compound & system & theory & remark & result \\
\hline
the gas-phase dissociative electron attachment e⁻ + InI3 → InI2⁻ + I & - & ωB97M-V//ωB97X-D3(BJ) & not checked against measurements & thermochemical threshold energy at 0 K -0.79 eV \\
amorphous InGaZnO₄ cooled from the melt at 3 K/ps & O atom (bonded to 2 In and 1 Ga; 2.53 Å from the defect) at interstitial H (charge -1; as a hydroxyl; nearest metals Ga at 2.3 Å, Ga at 2.5 Å, In at 2.7 Å, In at 2.9 Å and Ga at 2.9 Å) & r2SCAN meta-GGA & such values missed their lab check; a learned potential made the glass; it may ionize in a larger cell; metals trap two of the electrons, and in HSE06 such forms are almost never as stable as charge +1; includes a lasting rearrangement of the glass & quadrupole coupling C_Q of ¹⁷O 5.02 MHz; field-gradient asymmetry η 0.62 \\
elementary step AlFI* → AlI* + F* at the Al/Ir-terminated (110) surface of IrAl & - & optB88-vdW//rev-vdW-DF2 & the same calculation in rev-vdW-DF2 missed its lab check & activation barrier from the adsorbed reactant 1.02 eV \\
initially bare TiN(100), after replacing 5.6 N per nm² by 3 F each & removal of one surface atom as NF3(g), periodic surface cell, 0.71 nm² in area & r2SCAN+rVV10 & not checked against measurements; a rebuilt layer, which a real surface needn't reach; an upper bound & removal energy (at the easiest site found, with any ligands taken from the surface) 17.70 eV \\